Relaxed structures from a DFT study of an adlayer of atomic F on Al-terminated Ni2Al3(10-11)

They can include metastable forms and reference structures, such as a clean host or a free molecule. Learned potentials proposed many of the starting structures, and made any amorphous part.

A slab (Al60F24Ni30), relaxed in rev-vdW-DF2 with the first 50 atoms held:
114
Lattice="11.7163 0 0 -5.5533 10.3166 0 0 0 25" pbc="T T F"
Al 5.361 1.13 6
Al 1.908 3.193 6
Al -1.546 5.256 6
Al 6.716 7.32 6
Al 3.262 9.383 6
Al 2.685 0.572 6.107
Al 8.154 1.882 6.054
Al -0.769 2.635 6.107
Al 4.7 3.946 6.054
Al 7.493 4.698 6.107
Al 1.246 6.009 6.054
Al 4.039 6.762 6.107
Al -2.208 8.072 6.054
Al 0.585 8.825 6.107
Al 6.055 10.136 6.054
Ni 9.837 0.777 7.418
Ni 6.383 2.841 7.418
Ni 2.929 4.904 7.418
Ni -0.524 6.967 7.418
Ni -3.978 9.031 7.418
Ni 7.162 0.221 7.528
Ni 3.708 2.284 7.528
Ni 0.254 4.348 7.528
Ni -3.2 6.411 7.528
Ni 5.063 8.474 7.528
Al 2.598 0.427 8.839
Al -0.856 2.49 8.839
Al 7.407 4.553 8.839
Al 3.953 6.617 8.839
Al 0.499 8.68 8.839
Al 5.391 1.179 8.892
Al 8.184 1.932 8.946
Al 1.937 3.243 8.892
Al 4.73 3.995 8.946
Al -1.517 5.306 8.892
Al 1.276 6.059 8.946
Al 6.746 7.369 8.892
Al -2.178 8.122 8.946
Al 3.292 9.433 8.892
Al 6.085 10.185 8.946
Ni 7.074 0.074 10.257
Ni 3.62 2.138 10.257
Ni 0.166 4.201 10.257
Ni -3.287 6.264 10.257
Ni 4.975 8.328 10.257
Ni 0.945 1.582 10.366
Ni 9.207 3.645 10.366
Ni 5.753 5.708 10.366
Ni 2.299 7.771 10.366
Ni -1.155 9.835 10.366
Al 4.602 3.861 11.578
Al 3.904 6.545 11.564
Al 2.61 0.476 11.73
Al 5.417 1.284 11.701
Al -0.835 2.568 11.74
Al 1.154 5.898 11.653
Al -2.301 8.006 11.712
Al 6.028 10.009 11.682
Al 8.117 1.746 11.782
Al 1.939 3.26 11.813
Al 7.495 4.615 11.762
Al -1.489 5.366 11.773
Al 0.58 8.81 11.773
Al 6.731 7.402 11.946
Al 3.342 9.417 11.886
Ni 5.614 5.475 12.989
Ni -0.392 7.191 13.021
Ni 0.817 1.417 13.086
Ni 2.223 7.465 13.085
Ni -1.28 9.739 13.101
Ni 9.996 0.859 13.163
Ni 6.396 3.044 13.162
Ni 2.949 4.994 13.159
Ni 9.109 3.417 13.284
Ni -3.907 9.199 13.28
Al 4.407 7.104 14.071
Al 5.689 0.991 14.259
Al 4.344 3.527 14.272
F -3.189 6.328 14.294
Al 1.607 3.549 14.53
Al -1.631 5.351 14.464
F 1.635 10.298 14.486
F 4.845 8.732 14.586
Al 2.607 0.559 14.719
Al -0.795 2.385 14.654
F 0.096 4.736 14.702
F 3.152 2.308 15.137
Al 6.399 4.781 15.133
Al 1.52 8.396 15.104
Al 6.214 9.921 15.082
F -0.881 6.901 15.162
Al -4.104 7.636 15.168
Al 8.97 0.308 15.264
Al 2.502 5.873 15.323
Al -1.435 8.711 15.273
Al 8.652 3.243 15.701
F 5.524 1.561 15.841
F 0.631 2.71 15.751
F 4.042 6.649 15.841
F 4.856 4.189 15.893
F 1.31 0.512 16.014
F 6.814 6.244 16.036
F -2.256 4.922 16.105
F 0.14 8.95 16.107
F 2.79 9.176 16.144
F -1.969 10.22 16.119
F 8.106 1.547 16.197
F 10.474 0.172 16.281
F 2.178 4.455 16.258
F 1.514 6.96 16.285
F -2.712 7.887 16.284
F 6.557 8.58 16.286
F 10.171 2.659 16.375
F 7.228 3.876 16.496

A slab (Al60F24Ni30), relaxed in rev-vdW-DF2 with the first 50 atoms held:
114
Lattice="11.7163 0 0 -5.5533 10.3166 0 0 0 25" pbc="T T F"
Al 5.361 1.13 6
Al 1.908 3.193 6
Al -1.546 5.256 6
Al 6.716 7.32 6
Al 3.262 9.383 6
Al 2.685 0.572 6.107
Al 8.154 1.882 6.054
Al -0.769 2.635 6.107
Al 4.7 3.946 6.054
Al 7.493 4.698 6.107
Al 1.246 6.009 6.054
Al 4.039 6.762 6.107
Al -2.208 8.072 6.054
Al 0.585 8.825 6.107
Al 6.055 10.136 6.054
Ni 9.837 0.777 7.418
Ni 6.383 2.841 7.418
Ni 2.929 4.904 7.418
Ni -0.524 6.967 7.418
Ni -3.978 9.031 7.418
Ni 7.162 0.221 7.528
Ni 3.708 2.284 7.528
Ni 0.254 4.348 7.528
Ni -3.2 6.411 7.528
Ni 5.063 8.474 7.528
Al 2.598 0.427 8.839
Al -0.856 2.49 8.839
Al 7.407 4.553 8.839
Al 3.953 6.617 8.839
Al 0.499 8.68 8.839
Al 5.391 1.179 8.892
Al 8.184 1.932 8.946
Al 1.937 3.243 8.892
Al 4.73 3.995 8.946
Al -1.517 5.306 8.892
Al 1.276 6.059 8.946
Al 6.746 7.369 8.892
Al -2.178 8.122 8.946
Al 3.292 9.433 8.892
Al 6.085 10.185 8.946
Ni 7.074 0.074 10.257
Ni 3.62 2.138 10.257
Ni 0.166 4.201 10.257
Ni -3.287 6.264 10.257
Ni 4.975 8.328 10.257
Ni 0.945 1.582 10.366
Ni 9.207 3.645 10.366
Ni 5.753 5.708 10.366
Ni 2.299 7.771 10.366
Ni -1.155 9.835 10.366
Al 4.682 3.855 11.63
Al 1.164 5.871 11.645
Al 2.603 0.481 11.654
Al 8.094 1.71 11.717
Al -0.822 2.518 11.726
Al 1.991 3.311 11.688
Al 7.413 4.56 11.718
Al -1.47 5.381 11.741
Al 3.978 6.616 11.721
Al -2.293 7.996 11.668
Al 0.556 8.785 11.749
Al 5.958 10.074 11.713
Al 5.394 1.245 11.757
Al 6.741 7.394 11.831
Al 3.329 9.473 11.85
Ni 9.109 3.415 12.955
Ni -3.929 9.236 12.996
Ni 5.711 5.485 13.134
Ni -0.435 7.195 13.136
Ni 2.081 7.356 13.108
Ni -1.341 9.679 13.146
Ni 0.857 1.484 13.181
Ni 3.022 4.973 13.169
Ni 9.914 0.903 13.322
Ni 6.509 2.883 13.27
Al 1.893 3.245 14.313
Al 2.787 0.608 14.423
Al 5.65 0.933 14.37
Al 4.58 3.666 14.36
Al -1.52 5.577 14.379
F 4.235 8.386 14.508
F 1.354 9.926 14.464
Al -0.871 2.655 14.639
F -3.439 7.263 14.56
F 8.625 4.853 14.794
Al 4.625 6.675 14.763
Al 8.142 2.238 15.058
F 3.388 2.315 15.141
F -0.377 4.388 15.058
Al -1.8 8.208 15.097
Al 0.989 8.211 15.138
F 6.694 8.936 15.057
Al 6.814 4.641 15.243
Al 2.055 5.704 15.16
Al 0.185 0.387 15.279
Al 3.566 9.93 15.284
F 9.608 2.877 15.936
F -1.571 6.517 15.913
F 1.922 0.394 16.016
F 5.372 1.081 16.038
F 1.81 4.095 15.978
F 5.094 4.242 15.999
Al 7.246 7.497 15.999
F 0.061 1.981 16.128
F 3.476 6.243 16.099
F 2.46 8.725 16.141
F 8.181 0.86 16.215
F 0.988 6.651 16.196
F -0.4 8.753 16.154
F 7.313 3.293 16.305
F 5.551 7.356 16.392
F 5.009 10.063 16.404
F 7.359 5.833 16.575
F -3.092 8.324 16.68

A slab (Al60F24Ni30), relaxed in rev-vdW-DF2 with the first 50 atoms held:
114
Lattice="11.7163 0 0 -5.5533 10.3166 0 0 0 25" pbc="T T F"
Al 5.361 1.13 6
Al 1.908 3.193 6
Al -1.546 5.256 6
Al 6.716 7.32 6
Al 3.262 9.383 6
Al 2.685 0.572 6.107
Al 8.154 1.882 6.054
Al -0.769 2.635 6.107
Al 4.7 3.946 6.054
Al 7.493 4.698 6.107
Al 1.246 6.009 6.054
Al 4.039 6.762 6.107
Al -2.208 8.072 6.054
Al 0.585 8.825 6.107
Al 6.055 10.136 6.054
Ni 9.837 0.777 7.418
Ni 6.383 2.841 7.418
Ni 2.929 4.904 7.418
Ni -0.524 6.967 7.418
Ni -3.978 9.031 7.418
Ni 7.162 0.221 7.528
Ni 3.708 2.284 7.528
Ni 0.254 4.348 7.528
Ni -3.2 6.411 7.528
Ni 5.063 8.474 7.528
Al 2.598 0.427 8.839
Al -0.856 2.49 8.839
Al 7.407 4.553 8.839
Al 3.953 6.617 8.839
Al 0.499 8.68 8.839
Al 5.391 1.179 8.892
Al 8.184 1.932 8.946
Al 1.937 3.243 8.892
Al 4.73 3.995 8.946
Al -1.517 5.306 8.892
Al 1.276 6.059 8.946
Al 6.746 7.369 8.892
Al -2.178 8.122 8.946
Al 3.292 9.433 8.892
Al 6.085 10.185 8.946
Ni 7.074 0.074 10.257
Ni 3.62 2.138 10.257
Ni 0.166 4.201 10.257
Ni -3.287 6.264 10.257
Ni 4.975 8.328 10.257
Ni 0.945 1.582 10.366
Ni 9.207 3.645 10.366
Ni 5.753 5.708 10.366
Ni 2.299 7.771 10.366
Ni -1.155 9.835 10.366
Al 2.665 0.564 11.728
Al 8.096 1.744 11.713
Al -0.819 2.526 11.702
Al 4.695 3.848 11.659
Al 1.141 5.849 11.671
Al 3.911 6.52 11.651
Al -2.272 7.974 11.681
Al 0.539 8.798 11.743
Al 5.953 10.06 11.696
Al 5.409 1.261 11.767
Al 1.979 3.302 11.752
Al 7.458 4.585 11.755
Al -1.476 5.344 11.756
Al 6.718 7.438 11.811
Al 3.344 9.507 11.761
Ni 9.154 3.396 13.04
Ni 2.106 7.4 13.003
Ni -3.933 9.249 13.028
Ni 0.848 1.434 13.098
Ni 5.689 5.544 13.109
Ni -0.378 7.174 13.063
Ni -1.345 9.683 13.105
Ni 9.935 0.95 13.285
Ni 6.589 2.961 13.347
Ni 2.957 4.943 13.454
F -3.253 6.377 13.863
Al 5.769 0.818 14.308
Al 4.197 6.737 14.346
F 3.984 8.519 14.338
F 1.638 9.951 14.347
Al 1.886 3.125 14.39
Al 4.623 3.584 14.378
Al -1.873 5.319 14.375
Al -0.694 2.702 14.646
Al 7.095 7.261 14.601
Al 2.619 0.44 14.734
Al 5.993 10.177 14.827
F -0.364 4.516 14.899
F 3.287 2.126 15.218
Al 8.366 2.372 15.195
Al 1.174 7.713 15.195
Al -1.623 8.498 15.211
Al 3.267 9.948 15.272
F -1.251 6.687 15.414
F 6.083 8.443 15.43
Al 6.834 4.494 15.466
F 8.738 4.89 15.713
F -3.281 7.938 15.694
F 0.839 2.816 15.824
F 1.173 0.318 15.921
F 5.556 1.116 15.949
Al 2.658 5.216 16.032
F 9.965 2.624 16.102
F 5.104 4.074 16.052
F 6.716 6.149 16.072
F 3.94 6.499 16.138
F -0.06 8.581 16.148
F 8.104 0.925 16.231
F 2.433 8.631 16.195
F -2.096 9.977 16.15
F 4.763 10.147 16.245
F 1.291 6.315 16.338
F 7.393 3.204 16.544
F 2.706 4.255 17.377

A slab (Al60F24Ni30), relaxed in rev-vdW-DF2 with the first 50 atoms held:
114
Lattice="11.7163 0 0 -5.5533 10.3166 0 0 0 25" pbc="T T F"
Al 5.361 1.13 6
Al 1.908 3.193 6
Al -1.546 5.256 6
Al 6.716 7.32 6
Al 3.262 9.383 6
Al 2.685 0.572 6.107
Al 8.154 1.882 6.054
Al -0.769 2.635 6.107
Al 4.7 3.946 6.054
Al 7.493 4.698 6.107
Al 1.246 6.009 6.054
Al 4.039 6.762 6.107
Al -2.208 8.072 6.054
Al 0.585 8.825 6.107
Al 6.055 10.136 6.054
Ni 9.837 0.777 7.418
Ni 6.383 2.841 7.418
Ni 2.929 4.904 7.418
Ni -0.524 6.967 7.418
Ni -3.978 9.031 7.418
Ni 7.162 0.221 7.528
Ni 3.708 2.284 7.528
Ni 0.254 4.348 7.528
Ni -3.2 6.411 7.528
Ni 5.063 8.474 7.528
Al 2.598 0.427 8.839
Al -0.856 2.49 8.839
Al 7.407 4.553 8.839
Al 3.953 6.617 8.839
Al 0.499 8.68 8.839
Al 5.391 1.179 8.892
Al 8.184 1.932 8.946
Al 1.937 3.243 8.892
Al 4.73 3.995 8.946
Al -1.517 5.306 8.892
Al 1.276 6.059 8.946
Al 6.746 7.369 8.892
Al -2.178 8.122 8.946
Al 3.292 9.433 8.892
Al 6.085 10.185 8.946
Ni 7.074 0.074 10.257
Ni 3.62 2.138 10.257
Ni 0.166 4.201 10.257
Ni -3.287 6.264 10.257
Ni 4.975 8.328 10.257
Ni 0.945 1.582 10.366
Ni 9.207 3.645 10.366
Ni 5.753 5.708 10.366
Ni 2.299 7.771 10.366
Ni -1.155 9.835 10.366
Al 4.65 3.851 11.62
Al 3.92 6.548 11.605
Al 2.641 0.56 11.726
Al 5.435 1.282 11.713
Al 1.968 3.294 11.689
Al 7.416 4.562 11.74
Al 1.138 5.878 11.654
Al -2.308 8.012 11.7
Al 0.554 8.779 11.747
Al 5.962 10.067 11.709
Al 8.152 1.677 11.816
Al -0.805 2.511 11.77
Al -1.486 5.373 11.775
Al 6.692 7.452 11.91
Al 3.346 9.379 11.97
Ni 9.149 3.508 12.938
Ni 5.627 5.491 13.046
Ni -0.378 7.201 13.068
Ni 2.176 7.412 13.051
Ni -3.932 9.298 13.138
Ni -1.31 9.727 13.09
Ni 0.834 1.412 13.239
Ni 2.941 4.93 13.158
Ni 9.997 0.843 13.367
Ni 6.612 3.004 13.498
F -3.411 6.551 14.017
Al 5.724 0.877 14.243
Al 4.233 6.975 14.21
Al 1.741 3.223 14.319
Al 4.548 3.702 14.334
Al -2.096 5.319 14.444
F 1.534 10.001 14.547
Al 2.734 0.584 14.685
Al -1.319 2.688 14.798
F 4.673 8.529 14.904
Al 7.348 7.822 14.958
F 3.491 2.293 15.078
F -1.151 6.716 15.121
Al 1.335 8.158 15.104
F -0.705 4.376 15.221
Al -1.532 8.57 15.199
Al 2.254 5.565 15.283
Al 6.675 4.798 15.479
Al 3.59 10.066 15.455
Al 0.075 0.485 15.571
Al 7.394 2.258 15.828
F 8.477 5.133 15.841
F 3.705 6.393 15.924
F 5.773 1.328 16.019
F 9.102 2.82 16.043
F 1.761 4 16.032
F 4.907 4.292 15.992
F 6.479 6.545 15.967
F 6.726 9.096 16.039
F -2.936 7.879 16.1
F -1.888 10.118 16.067
F 1.687 0.937 16.201
F -0.304 2.164 16.195
F 1.189 6.584 16.189
F -0.011 8.662 16.159
F 2.633 8.72 16.226
F 8.069 0.788 16.556
F 4.853 10.309 16.706
F 6.943 3.594 16.916
